Task: estimate the r2SCAN+rVV10 result for rutile TiO2 with 1 Ga for Ti and 1 interstitial Li in 8 formula units (lowest arrangement found, stress-free, space group P-1) (remark: not checked against measurements).
Answer: effective coordination number (ECoN) of Ga 5.9, largest deviation of Ga from its ideal lattice site 0.00 Å, largest deviation of O from its ideal lattice site 0.17 Å, ⟨Li–X⟩ bond length 1.938 Å, min. Li bond length 1.819 Å and effective coordination number (ECoN) of Li 5.2

Task: estimate the r2SCAN+rVV10 result for GaN with dual cation substitution by Zn (33.3%) and Nb (16.7%) in the layered-hexagonal (h-BN-type) phase, layers held planar (stress-free, Ga24Zn16Nb8N48 SQS supercell, one configuration).
Answer: Ga effective coordination number 3.9, mean interatomic distance from Ga to its bonded neighbors 1.967 Å, Nb effective coordination number 4.1, mean interatomic distance from Nb to its bonded neighbors 1.990 Å, Zn effective coordination number 3.5 and mean interatomic distance from Zn to its bonded neighbors 2.016 Å

Q: What does r2SCAN+rVV10 give for anion-substituted WZ GaN ([As] = 2.08% of anions) (Ga48N47As supercell, cell shape and volume relaxed to zero stress)?
A: The Ga effective coordination number is 4.0, the mean interatomic distance from Ga to its bonded neighbors is 1.951 Å, the N effective coordination number is 4.0, the mean interatomic distance from N to its bonded neighbors is 1.949 Å, the As effective coordination number is 4.0 and the mean interatomic distance from As to its bonded neighbors is 2.256 Å.

Q: What does r2SCAN+rVV10 give for wurtzite GaN with Sc on 25% of the cation sites ((0001) film at -3% biaxial strain, one quasi-random Ga36Sc12N48 cell)?
A: The Ga effective coordination number is 4.0, the mean interatomic distance from Ga to its bonded neighbors is 1.931 Å, the Sc effective coordination number is 4.0, the mean interatomic distance from Sc to its bonded neighbors is 2.049 Å, the N effective coordination number is 3.9 and the mean interatomic distance from N to its bonded neighbors is 1.954 Å.

Q: What does r2SCAN+rVV10 give for 50 cation% Sc-doped layered hexagonal GaN (buckling suppressed, dopants filling complete columns parallel to c) (Ga24Sc24N48 supercell, cell shape and volume relaxed to zero stress)?
A: The Ga effective coordination number is 4.3, the mean interatomic distance from Ga to its bonded neighbors is 2.023 Å, the Sc effective coordination number is 4.8, the mean interatomic distance from Sc to its bonded neighbors is 2.138 Å, the N effective coordination number is 4.5 and the mean interatomic distance from N to its bonded neighbors is 2.078 Å.

Q: What does r2SCAN+rVV10 give for rocksalt-structured GaN with substitutional Lu at a cation fraction of 16.7% (stress-free, Ga40Lu8N48 SQS supercell, one configuration)?
A: The Ga effective coordination number is 5.8, the mean interatomic distance from Ga to its bonded neighbors is 2.128 Å, the Lu effective coordination number is 5.9, the mean interatomic distance from Lu to its bonded neighbors is 2.256 Å, the N effective coordination number is 5.8 and the mean interatomic distance from N to its bonded neighbors is 2.144 Å.

Q: What does r2SCAN+rVV10 give for layered hexagonal (held flat) GaN with Li on 8.33% of the cation sites and Nb on 8.33% of the cation sites (stress-free, one quasi-random Ga40Li4Nb4N48 cell)?
A: The Ga effective coordination number is 3.7, the mean interatomic distance from Ga to its bonded neighbors is 1.952 Å, the Li effective coordination number is 3.6, the mean interatomic distance from Li to its bonded neighbors is 2.037 Å, the Nb effective coordination number is 4.1 and the mean interatomic distance from Nb to its bonded neighbors is 1.976 Å.

Task: estimate the r2SCAN+rVV10 result for GaN, layered hexagonal, buckling suppressed by constraint, Gd dopant on 8.33% of cation sites (-2% biaxial strain relative to the wurtzite phase's (0001) plane, one Ga44Gd4N48 SQS cell).
Answer: Ga effective coordination number 3.2, mean interatomic distance from Ga to its bonded neighbors 1.851 Å, Gd effective coordination number 4.2, mean interatomic distance from Gd to its bonded neighbors 2.236 Å, N effective coordination number 3.0 and mean interatomic distance from N to its bonded neighbors 1.854 Å

Q: What does r2SCAN+rVV10 give for Zn-doped zincblende GaN (12.5% cation substitution) with charge-compensating vacancies on 4.17% of the N sites (stress-free, Ga42Zn6N46 SQS supercell, one configuration)?
A: The Ga effective coordination number is 3.9, the mean interatomic distance from Ga to its bonded neighbors is 1.939 Å, the Zn effective coordination number is 3.3, the mean interatomic distance from Zn to its bonded neighbors is 1.967 Å, the N effective coordination number is 4.0 and the mean interatomic distance from N to its bonded neighbors is 1.942 Å.

Task: estimate the r2SCAN+rVV10 result for Hf-doped wurtzite GaN with Hf on 6.25% of cation sites and charge-compensating vacancies on 2.08% of cation sites (stress-free, Ga44Hf3N48 SQS supercell, one configuration).
Answer: Ga effective coordination number 4.0, mean interatomic distance from Ga to its bonded neighbors 1.946 Å, Hf effective coordination number 4.2, mean interatomic distance from Hf to its bonded neighbors 2.055 Å, N effective coordination number 3.9 and mean interatomic distance from N to its bonded neighbors 1.951 Å

Q: What does r2SCAN+rVV10 give for zinc blende GaN with Zn on 18.8% of the cation sites and compensating vacancies on 6.25% of the N sites (stress-free, one quasi-random Ga39Zn9N45 cell)?
A: The Ga effective coordination number is 3.8, the mean interatomic distance from Ga to its bonded neighbors is 1.936 Å, the Zn effective coordination number is 3.3, the mean interatomic distance from Zn to its bonded neighbors is 1.962 Å, the N effective coordination number is 3.9 and the mean interatomic distance from N to its bonded neighbors is 1.940 Å.

Q: What does r2SCAN+rVV10 give for rocksalt-structured GaN with substitutional Gd at a cation fraction of 8.33% (stress-free, Ga44Gd4N48 SQS supercell, one configuration)?
A: The Ga effective coordination number is 5.7, the mean interatomic distance from Ga to its bonded neighbors is 2.113 Å, the Gd effective coordination number is 5.9, the mean interatomic distance from Gd to its bonded neighbors is 2.328 Å, the N effective coordination number is 5.6 and the mean interatomic distance from N to its bonded neighbors is 2.124 Å.

Task: estimate the r2SCAN+rVV10 result for Lu-doped wurtzite Ga0.75Sc0.25N with Lu on 16.7% of cation sites (stress-free, Ga28Sc12Lu8N48 SQS supercell, one configuration).
Answer: Ga effective coordination number 4.0, mean interatomic distance from Ga to its bonded neighbors 1.967 Å, Lu effective coordination number 4.0, mean interatomic distance from Lu to its bonded neighbors 2.164 Å, Sc effective coordination number 4.0 and mean interatomic distance from Sc to its bonded neighbors 2.091 Å

Task: estimate the r2SCAN+rVV10 result for B-doped wurtzite GaN with B on 8.33% of cation sites ((0001) growth plane, -2% biaxial strain, disorder represented by a single quasi-random Ga44B4N48 supercell).
Answer: Ga effective coordination number 4.0, mean interatomic distance from Ga to its bonded neighbors 1.919 Å, B effective coordination number 3.9, mean interatomic distance from B to its bonded neighbors 1.628 Å, N effective coordination number 3.7 and mean interatomic distance from N to its bonded neighbors 1.869 Å

Q: What does r2SCAN+rVV10 give for Zn/Zr co-doped rocksalt GaN with 8.33% Zn and 8.33% Zr on the cation sites (stress-free, Ga40Zn4Zr4N48 SQS supercell, one configuration)?
A: The Ga effective coordination number is 5.9, the mean interatomic distance from Ga to its bonded neighbors is 2.113 Å, the Zr effective coordination number is 5.9, the mean interatomic distance from Zr to its bonded neighbors is 2.184 Å, the Zn effective coordination number is 5.8 and the mean interatomic distance from Zn to its bonded neighbors is 2.194 Å.

Task: estimate the r2SCAN+rVV10 result for monoclinic Hf0.5Zr0.5O2, space group P21/c, doped with gallium (12.5% of cation sites) and containing 3.12% compensating oxygen vacancies (-2% biaxial strain relative to the polar phase's (111) plane, lowest-energy orientation for this phase, one Hf14Zr14Ga4O62 SQS cell) (remark: the monoclinic phase is strongly distorted).
Answer: Ga effective coordination number 5.0, mean interatomic distance from Ga to its bonded neighbors 1.945 Å, Hf effective coordination number 6.4, mean interatomic distance from Hf to its bonded neighbors 2.109 Å, Zr effective coordination number 6.2 and mean interatomic distance from Zr to its bonded neighbors 2.114 Å